According to r2SCAN, CuPdO3 (Cmc21) has a formation energy per atom of -0.51 eV per atom.
According to r2SCAN, AuGe$_{3}$Pt (No. 12) has a formation energy per atom of -0.14 eV per atom.
According to r²SCAN+rVV10, Li$_{4}$NpPa$_{3}$Te$_{8}$ (No. 166) has a formation energy per atom of -1.09 eV per atom.
At the r2SCAN level, Cu5In2S7 (C2) shows a formation energy per atom of -0.50 eV per atom.
According to r2SCAN, Cu$_{2}$Ni$_{5}$Zn$_{2}$ (No. 2) has a formation energy per atom of -0.05 eV per atom.
According to r²SCAN+rVV10, Au$_{2}$Bi$_{3}$Ca$_{3}$ (No. 63) has a formation energy per atom of -0.73 eV per atom.
According to r²SCAN+rVV10, K$_{5}$Mn$_{2}$S$_{6}$ (No. 15) has a formation energy per atom of -1.16 eV per atom.
At the r2SCAN level, B$_{2}$CdO$_{6}$Sr$_{2}$ (No. 12) shows a formation energy per atom of -2.71 eV per atom.
According to r2SCAN, CuNiSn$_{4}$Sr$_{2}$ (No. 38) has a formation energy per atom of -0.49 eV per atom.
According to r2SCAN, NiPdV (No. 44) has a formation energy per atom of -0.22 eV per atom.
At the r²SCAN+rVV10 level, RbBa2PaS5 (Immm) shows a formation energy per atom of -2.09 eV per atom.
According to r2SCAN, AcNiSn$_{2}$ (No. 63) has a formation energy per atom of -0.66 eV per atom.
At the r2SCAN level, CuRhSr$_{6}$ (No. 163) shows a formation energy per atom of -0.10 eV per atom.
At the r2SCAN level, Mg2NiPdAs2 (Ibam) shows a formation energy per atom of -0.55 eV per atom.
At the r²SCAN+rVV10 level, Ag$_{3}$Br$_{8}$Ir (No. 166) shows a formation energy per atom of -0.36 eV per atom.
At the r²SCAN+rVV10 level, CsNbSe$_{4}$Sr (No. 11) shows a formation energy per atom of -1.50 eV per atom.
According to r2SCAN, Au$_{4}$Y$_{3}$Zn$_{2}$ (No. 38) has a formation energy per atom of -0.80 eV per atom.
According to r²SCAN+U, Br$_{6}$HgTlU (No. 163) has a formation energy per atom of -1.12 eV per atom.
At the r2SCAN level, Ce$_{2}$PdS$_{4}$ (No. 43) shows a formation energy per atom of -1.80 eV per atom.
At the r²SCAN+rVV10 level, ordered Cs$_{0.25}$Rb$_{0.75}$Cl (No. 221) shows a formation energy per atom of -2.27 eV per atom.
According to r²SCAN+U+rVV10, Cl$_{6}$Co$_{2}$Cs (No. 12) has a formation energy per atom of -1.17 eV per atom.
According to r2SCAN, Au$_{2}$MgPd$_{3}$ (No. 65) has a formation energy per atom of -0.41 eV per atom.
According to r2SCAN, MgNi$_{4}$Y (No. 216) has a formation energy per atom of -0.34 eV per atom.
At the r2SCAN level, MgO (No. 166) shows a formation energy per atom of -2.91 eV per atom. Experiment gives MgO (Fm-3m) a formation enthalpy of -3.118 eV/atom (298 K, microcrystal).